Simulation summary

With r²SCAN, we obtain for an O atom (bonded to 2 In and 2 Zn; 2.80 Å from the defect) at an O vacancy (charge 0; the missing O was bonded to 1 In, 1 Ga and 1 Zn; nearest metals In at 1.4 Å, Zn at 1.9 Å, Zn at 2.7 Å, Ga at 3.1 Å and In at 3.4 Å) in amorphous indium gallium zinc oxide with an atomic ratio of In:Ga:Zn = 4:2:3 (remark: not checked against measurements; a learned potential made the glass; with the core hole its sign may differ) an O 1s XPS binding energy shift (initial-state approximation) referenced to the mean of all O sites in the defect-free film of 0.03 eV and an initial-state contribution to the O 1s binding energy shift, referenced to the same atom with no defect present of -0.12 eV. With r²SCAN, we obtain for an O atom (bonded to 2 In and 1 Ga; 3.00 Å from the defect) at interstitial H (charge +1; as a hydroxyl; nearest metals Zn at 2.3 Å, Zn at 2.3 Å, In at 2.6 Å, In at 2.9 Å and In at 3.0 Å) in amorphous indium gallium zinc oxide with an atomic ratio of In:Ga:Zn = 3:1:2 (remark: not checked against measurements; a learned potential made the glass; without the cell's charged background, about 0.2 eV higher per unit of positive charge; with the core hole its sign may differ) an O 1s XPS binding energy shift (initial-state approximation) referenced to the mean of all O sites in the defect-free film of 0.20 eV and an initial-state contribution to the O 1s binding energy shift, referenced to the same atom with no defect present of 0.18 eV. With r²SCAN, we obtain for an O atom (bonded to 3 In; 2.48 Å from the defect) at interstitial H (charge +1; as a hydroxyl; nearest metals Zn at 2.4 Å, In at 2.6 Å, Zn at 2.6 Å, Zn at 2.8 Å and In at 2.9 Å) in low-density amorphous InGaZnO4 (5.24 g/cm³) (remark: not checked against measurements; a learned potential made the glass; without the cell's charged background, about 0.2 eV higher per unit of positive charge; with the core hole its sign may differ) an O 1s XPS binding energy shift (initial-state approximation) referenced to the mean of all O sites in the defect-free film of -0.15 eV and an initial-state contribution to the O 1s binding energy shift, referenced to the same atom with no defect present of 0.35 eV. With r²SCAN, we obtain for an O atom (bonded to 4 Zn; 3.67 Å from the defect) at an O vacancy (charge +2; the missing O was bonded to 3 In and 1 Zn; nearest metals Zn at 2.1 Å, In at 2.4 Å, In at 2.6 Å, In at 2.7 Å and Zn at 2.8 Å) in amorphous indium zinc oxide with an atomic In:Zn ratio of 1:1 (remark: not checked against measurements; a learned potential made the glass; without the cell's charged background, about 0.2 eV higher per unit of positive charge; with the core hole its sign may differ) an O 1s XPS binding energy shift (initial-state approximation) referenced to the mean of all O sites in the defect-free film of -0.33 eV and an initial-state contribution to the O 1s binding energy shift, referenced to the same atom with no defect present of -0.05 eV. With r²SCAN, we obtain for an O atom (bonded to 2 In and 1 Ga; to 2 In, 1 Ga and 1 Zn without the defect; 2.80 Å from the defect) at an O vacancy holding two H (charge 0; as two H on metals; the missing O was bonded to 3 In and 1 Ga; nearest metals Ga at 1.9 Å, In at 2.3 Å, In at 2.6 Å, In at 2.6 Å and Ga at 3.3 Å) in amorphous indium gallium zinc oxide with an atomic ratio of In:Ga:Zn = 2:1:2 (remark: not checked against measurements; a learned potential made the glass; with the core hole its sign may differ) an O 1s XPS binding energy shift (initial-state approximation) referenced to the mean of all O sites in the defect-free film of -0.15 eV and an initial-state contribution to the O 1s binding energy shift, referenced to the same atom with no defect present of -0.10 eV. Calculations on an O atom (bonded to 2 In, 1 Ga and 1 Zn; 3.38 Å from the defect) at an O vacancy holding two H (charge 0; as two H on metals; the missing O was bonded to 2 In and 2 Zn; nearest metals Zn at 1.8 Å, In at 2.2 Å, In at 2.4 Å, Zn at 3.0 Å and Ga at 3.4 Å) in amorphous indium gallium zinc oxide with an atomic ratio of In:Ga:Zn = 1:1:2 with r²SCAN (remark: not checked against measurements; a learned potential made the glass; with the core hole its sign may differ) yield an O 1s XPS binding energy shift (initial-state approximation) referenced to the mean of all O sites in the defect-free film of 0.94 eV and an initial-state contribution to the O 1s binding energy shift, referenced to the same atom with no defect present of 0.10 eV. Calculations on an O atom (bonded to 1 In, 1 Ga and 1 Zn; 3.58 Å from the defect) at an O vacancy holding one H (charge -1; as H on metal; the missing O was bonded to 2 In, 1 Ga and 1 Zn; nearest metals Ga at 1.8 Å, In at 1.9 Å, Zn at 2.6 Å, In at 3.0 Å and Ga at 3.6 Å) in amorphous indium gallium zinc oxide with an atomic ratio of In:Ga:Zn = 1:3:2 with r²SCAN (remark: not checked against measurements; a learned potential made the glass; it may ionize in a larger cell; metals trap two of the electrons, and in HSE06 such forms are almost never as stable as charge +1; without the cell's charged background, about 0.2 eV higher per unit of positive charge; with the core hole its sign may differ) yield an O 1s XPS binding energy shift (initial-state approximation) referenced to the mean of all O sites in the defect-free film of -0.56 eV and an initial-state contribution to the O 1s binding energy shift, referenced to the same atom with no defect present of -0.41 eV. Calculations on an O atom (bonded to 3 Zn; to 1 In and 3 Zn without the defect; 3.00 Å from the defect) at an O vacancy holding one H (charge -1; as H on metal; the missing O was bonded to 1 In and 2 Zn; nearest metals Zn at 1.8 Å, Zn at 2.0 Å, In at 2.2 Å, In at 3.2 Å and Zn at 3.3 Å) in amorphous indium zinc oxide with an atomic In:Zn ratio of 1:2 with r²SCAN (remark: not checked against measurements; a learned potential made the glass; it may ionize in a larger cell; metals trap two of the electrons, and in HSE06 such forms are almost never as stable as charge +1; without the cell's charged background, about 0.2 eV higher per unit of positive charge; with the core hole its sign may differ) yield an O 1s XPS binding energy shift (initial-state approximation) referenced to the mean of all O sites in the defect-free film of -0.48 eV and an initial-state contribution to the O 1s binding energy shift, referenced to the same atom with no defect present of 0.07 eV. Calculations on an O atom (bonded to 2 In and 2 Zn; 3.20 Å from the defect) at an O vacancy holding one H (charge -1; as H on metal; the missing O was bonded to 1 In and 2 Zn; nearest metals Zn at 1.9 Å, Zn at 2.2 Å, In at 2.4 Å, In at 2.8 Å and Zn at 3.1 Å) in amorphous indium gallium zinc oxide with an atomic ratio of In:Ga:Zn = 2:1:3 with r²SCAN (remark: not checked against measurements; a learned potential made the glass; it may ionize in a larger cell; metals trap two of the electrons, and in HSE06 such forms are almost never as stable as charge +1; without the cell's charged background, about 0.2 eV higher per unit of positive charge; with the core hole its sign may differ) yield an O 1s XPS binding energy shift (initial-state approximation) referenced to the mean of all O sites in the defect-free film of -0.22 eV and an initial-state contribution to the O 1s binding energy shift, referenced to the same atom with no defect present of -0.81 eV. With r²SCAN, we obtain for an O atom (bonded to 3 Ga and 1 Zn; 2.93 Å from the defect) at an O vacancy (charge 0; the missing O was bonded to 1 In and 2 Ga; nearest metals Ga at 1.4 Å, In at 1.7 Å, Ga at 2.9 Å, Zn at 3.3 Å and Ga at 3.4 Å) in amorphous indium gallium zinc oxide with an atomic ratio of In:Ga:Zn = 1:2:1 (remark: not checked against measurements; a learned potential made the glass; with the core hole its sign may differ) an O 1s XPS binding energy shift (initial-state approximation) referenced to the mean of all O sites in the defect-free film of 0.27 eV and an initial-state contribution to the O 1s binding energy shift, referenced to the same atom with no defect present of -0.20 eV. With r²SCAN, we obtain for an O atom (bonded to 1 In, 1 Ga and 1 Zn; 3.83 Å from the defect) at interstitial H (charge +1; as a hydroxyl; nearest metals Ga at 2.4 Å, Zn at 2.6 Å, In at 2.6 Å, Ga at 3.1 Å and Ga at 3.5 Å) in amorphous indium gallium zinc oxide with an atomic ratio of In:Ga:Zn = 1:1:4 (remark: not checked against measurements; a learned potential made the glass; without the cell's charged background, about 0.2 eV higher per unit of positive charge; with the core hole its sign may differ) an O 1s XPS binding energy shift (initial-state approximation) referenced to the mean of all O sites in the defect-free film of -0.09 eV and an initial-state contribution to the O 1s binding energy shift, referenced to the same atom with no defect present of 0.08 eV. With r²SCAN, we obtain for an O atom (bonded to 2 In and 1 Zn; 3.04 Å from the defect) at an O vacancy holding two H (charge +2; as one H on metal and a hydroxyl; the missing O was bonded to 2 Ga and 1 Zn; nearest metals Ga at 1.8 Å, Ga at 1.9 Å, Zn at 2.1 Å, Ga at 2.5 Å and Ga at 3.7 Å) in amorphous indium gallium zinc oxide with an atomic ratio of In:Ga:Zn = 2:1:1 (remark: not checked against measurements; a learned potential made the glass; without the cell's charged background, about 0.2 eV higher per unit of positive charge; with the core hole its sign may differ) an O 1s XPS binding energy shift (initial-state approximation) referenced to the mean of all O sites in the defect-free film of -0.07 eV and an initial-state contribution to the O 1s binding energy shift, referenced to the same atom with no defect present of 0.37 eV. With r²SCAN, we obtain for an O atom (bonded to 2 In and 1 Ga; 3.27 Å from the defect) at an O vacancy (charge 0; the missing O was bonded to 3 In and 1 Ga; nearest metals In at 1.7 Å, Ga at 1.7 Å, In at 2.6 Å, In at 2.8 Å and In at 3.5 Å) in amorphous indium gallium zinc oxide with an atomic ratio of In:Ga:Zn = 3:1:1 (remark: not checked against measurements; a learned potential made the glass; with the core hole its sign may differ) an O 1s XPS binding energy shift (initial-state approximation) referenced to the mean of all O sites in the defect-free film of 0.12 eV and an initial-state contribution to the O 1s binding energy shift, referenced to the same atom with no defect present of 0.18 eV. With r²SCAN, we obtain for an O atom (bonded to 4 In; 3.16 Å from the defect) at an O vacancy holding one H (charge +1; as H on metal; the missing O was bonded to 3 In and 1 Zn; nearest metals In at 2.0 Å, In at 2.2 Å, Zn at 2.2 Å, In at 2.7 Å and In at 3.5 Å) in amorphous indium gallium zinc oxide with an atomic ratio of In:Ga:Zn = 5:1:3 (remark: not checked against measurements; a learned potential made the glass; without the cell's charged background, about 0.2 eV higher per unit of positive charge; with the core hole its sign may differ) an O 1s XPS binding energy shift (initial-state approximation) referenced to the mean of all O sites in the defect-free film of 0.28 eV and an initial-state contribution to the O 1s binding energy shift, referenced to the same atom with no defect present of 0.03 eV. Calculations on an O atom (bonded to 3 Ga; 1.99 Å from the defect) at interstitial H (charge +1; as a hydroxyl; nearest metals Ga at 2.5 Å, Ga at 2.7 Å, Ga at 2.8 Å, Ga at 2.8 Å and Ga at 2.8 Å) in Ga2O3 (amorphous) with r²SCAN (remark: not checked against measurements; a learned potential made the glass; without the cell's charged background, about 0.2 eV higher per unit of positive charge; with the core hole its sign may differ) yield an O 1s XPS binding energy shift (initial-state approximation) referenced to the mean of all O sites in the defect-free film of 0.32 eV and an initial-state contribution to the O 1s binding energy shift, referenced to the same atom with no defect present of 0.30 eV. With r²SCAN, we obtain for an O atom (bonded to 1 In and 2 Ga; 2.57 Å from the defect) at an O vacancy (charge +2; the missing O was bonded to 1 In and 2 Ga; nearest metals In at 2.1 Å, Ga at 2.3 Å, Ga at 2.5 Å, Ga at 2.6 Å and Ga at 3.5 Å) in amorphous indium gallium zinc oxide with an atomic ratio of In:Ga:Zn = 2:3:1 (remark: not checked against measurements; a learned potential made the glass; without the cell's charged background, about 0.2 eV higher per unit of positive charge; with the core hole its sign may differ) an O 1s XPS binding energy shift (initial-state approximation) referenced to the mean of all O sites in the defect-free film of -0.16 eV and an initial-state contribution to the O 1s binding energy shift, referenced to the same atom with no defect present of 0.05 eV. Calculations on an O atom (bonded to 1 In and 3 Zn; 2.97 Å from the defect) at an O vacancy holding one H (charge -1; as H on metal; the missing O was bonded to 1 In and 3 Zn; nearest metals In at 1.4 Å, Zn at 1.8 Å, Zn at 2.1 Å, Zn at 2.7 Å and Zn at 3.3 Å) in amorphous In-Zn oxide (In:Zn = 1:3) with r²SCAN (remark: not checked against measurements; a learned potential made the glass; it may ionize in a larger cell; metals trap two of the electrons, and in HSE06 such forms are almost never as stable as charge +1; without the cell's charged background, about 0.2 eV higher per unit of positive charge; with the core hole its sign may differ) yield an O 1s XPS binding energy shift (initial-state approximation) referenced to the mean of all O sites in the defect-free film of -0.14 eV and an initial-state contribution to the O 1s binding energy shift, referenced to the same atom with no defect present of -0.11 eV.